First-principles data

TASK run on Bi2AlO4F (space group C2/m) finished: calculated energy band gap = 4.36 eV
HSE06 run on YGaGe2 (space group P4/mmm) finished: calculated energy band gap = 0.00 eV
WC run on Al2WO6 (space group P-31m), -1.2% (0001) biaxial strain finished: calculated energy band gap = 2.57 eV
TASK run on GeSi3C3Sn (space group Cm) finished: calculated energy band gap = 0.36 eV
HSE06 run on Al5P2As2N (space group R3m) finished: calculated energy band gap = 0.67 eV
r2SCAN run on Ba2Sr2Ti2Te7Se (space group P1), at 4 GPa (remark: doubtful: it relaxed to a cell whose proportions differ from the given one's by over 8%) finished: calculated energy band gap = 1.10 eV
HSE06 run on Y2GeSi2 (space group Immm) finished: calculated energy band gap = 0.00 eV
PBEsol+DMFT run on BiCuO4 (space group Cmmm), -1% (001) biaxial strain finished: calculated energy band gap = 0.00 eV